Task: estimate the DFT (PBEsol) result for the (100) surface of Hf3Zr2Mn [Cmmm] (7.3 Å film).
Answer: surface energy γ 1.83 J m-2